{"compound": "PtRhTaZn", "space_group": "I4̄m2", "method": "PET-OMat-S (machine-learned potential)", "mean atomic volume [Å³ per atom]": 15.2}
{"compound": "beta-zirconium monosilicide", "space_group": "Cmcm", "system": "biaxially strained by +2% in the (010) plane", "method": "GGA-PBEsol", "lowest q = 0 optical phonon frequency ν_opt (minus sign if imaginary) [cm^-1]": 148.1}
{"compound": "PdO2", "space_group": "P-3m1", "method": "HSE06+D3", "remark": "without LO-TO splitting", "ω_max(Γ) [cm^-1]": 625}
{"compound": "YGaAl2N4", "space_group": "Pmm2", "method": "r2SCAN meta-GGA", "lowest q = 0 optical phonon frequency ν_opt (minus sign if imaginary) [cm^-1]": 131.2, "mean clamped-ion dielectric constant": 5.400, "zero-frequency electronic refractive index (directional average)": 2.324}
{"compound": "AuP₂Y", "space_group": "I4̄m2", "method": "SOGGA11", "mean atomic volume [Å³ per atom]": 20.2}
{"compound": "SnGe5Si2", "space_group": "Cmm2", "system": "+1.5% biaxial strain in the (001) plane", "method": "DFT-LDA", "density of states within about 0.2 eV of the Fermi energy [states/eV per atom]": 0.037, "ΔE vs. the undeformed cell [meV per atom]": 3.953, "average in-plane stress (tensile positive) [GPa]": 1.788}
{"compound": "TiRhCuGa", "space_group": "F-43m", "system": "+2.4% biaxial strain in the (111) plane, other dimensions held", "method": "PET-OMat-S (machine-learned potential)", "ΔE vs. the undeformed cell [meV per atom]": 17.05, "average in-plane stress (tensile positive) [GPa]": 7.544}
{"compound": "LiNSeTh", "space_group": "R3̄m", "method": "r2SCAN meta-GGA", "lowest q = 0 optical phonon frequency ν_opt (minus sign if imaginary) [cm^-1]": 83.18, "mean clamped-ion dielectric constant": 6.092, "zero-frequency electronic refractive index (directional average)": 2.468, "birefringence (n_e − n_o)": -0.041}